formula & symmetry & case & method & remark & surface energy per unit area [J/m2] \\
\hline
(210) Cr$_{5}$Mn$_{4}$FeH$_{10}$ surface & P4/m, #83 & - & DFT-r2SCAN & - & 1.6 \\
Zn2SiO4 & I-42d & (101) surface & DFT-r2SCAN & - & 1.1 \\
(10$\bar{1}$0) hexagonal Mn$_{5}$Ge$_{3}$ surface & P6$_{3}$/mcm, #193 & - & DFT-PBEsol & - & 1.9 \\
(111) Mg$_{2}$Si$_{5}$N$_{8}$ surface & Cc, #9 & - & DFT-r2SCAN & may be polar & 2.3 \\
(21$\bar{3}$0) Zr$_{5}$Pb$_{3}$Si surface & P6$_{3}$/mcm, #193 & - & DFT-r2SCAN & - & 1.4 \\
(100) Fe$_{3}$Co$_{2}$Al$_{8}$ surface & I$\bar{4}$3m, #217 & - & DFT-r2SCAN & - & 1.6 \\
Ti6CrFe5N2 & R-3m & (11-20) surface & DFT-r2SCAN & - & 2.5 \\
(1$\bar{1}$1) GdRuO$_{4}$ surface & P$\bar{1}$, #2 & - & DFT-r2SCAN & - & 1.3 \\
(01$\bar{1}$2) HgNiO$_{3}$ surface & R$\bar{3}$c, #167 & - & DFT-r2SCAN & - & 0.7 \\
(112) ReCoB surface & Pnma, #62 & non-spin-polarized & DFT-r2SCAN & - & 2.9 \\
Sb2O3 & Fd-3m & (110) surface & DFT-r2SCAN & - & 0.1 \\
(10$\bar{1}$3) TiTaB$_{4}$ surface & P6/mmm, #191 & - & DFT-r2SCAN & - & 2.9 \\
Fe3Co4 & I4/mmm & (001) surface & DFT-r2SCAN & - & 2.8 \\
(0001) Bi$_{2}$GeTe$_{4}$ surface & R$\bar{3}$m, #166 & - & r2SCAN+D4 & - & 0.1 \\
(311) rock-salt PbSe surface & - & - & DFT-r2SCAN & - & 0.3 \\
(100) BiO$_{2}$ surface & C2/c, #15 & - & DFT-r2SCAN & - & 0.7 \\
Ba2Sr2MnFeTaWO12 & P-4 & (101) surface & DFT-r2SCAN & - & 1.1 \\
(210) YRhSb surface & Pnma, #62 & - & DFT-r2SCAN & - & 1.2 \\
Y3TiPd4Sb4 & P-43m & (110) surface & DFT-r2SCAN & - & 1.1 \\
ZrNb3Mn4Sb4 & P-43m & (221) surface & DFT-PBEsol & - & 1.8 \\
(11$\bar{2}$0) MnCr$_{2}$VTe$_{6}$ surface & P$\bar{3}$1c, #163 & - & DFT-r2SCAN & - & 0.6 \\
(010) Lu$_{3}$RhO$_{6}$ surface & P2$_{1}$/c, #14 & - & r2SCAN+rVV10 & - & 1.8 \\
Co3Si & Cmcm & (221) surface & DFT-r2SCAN & - & 2.1 \\
(120) Ni$_{3}$Ga$_{2}$As surface & Pnma, #62 & non-spin-polarized & DFT-PBEsol & - & 1.5 \\
(001) FePTe surface & P2$_{1}$/c, #14 & non-spin-polarized & DFT-r2SCAN & - & 1.1 \\
(0001) Mn$_{2}$FeIr surface & P3$_{1}$21, #152 & - & DFT-r2SCAN & - & 1.9 \\
(0001) MgTe surface & R$\bar{3}$m, #166 & - & r2SCAN+rVV10 & - & 0.1 \\
(0001) LuFe$_{2}$CrO$_{6}$ surface & R3, #146 & - & DFT-r2SCAN & - & 1.3 \\
(071) TaW$_{4}$C$_{5}$ surface & Amm2, #38 & - & DFT-r2SCAN & - & 3.7 \\
(010) GeWO$_{4}$ surface & Pnna, #52 & - & DFT-r2SCAN & may be polar & 1.5 \\
(001) Co$_{2}$CuAl$_{3}$ surface & P4/mmm, #123 & - & DFT-r2SCAN & - & 1.8 \\
(130) Bi$_{2}$TeO$_{6}$ surface & Cmce, #64 & - & DFT-r2SCAN & - & 1.0 \\